DFT results

r²SCAN run on tetragonal Zr2NiPt9 [No. 123] finished: calculated band gap = 0.00 eV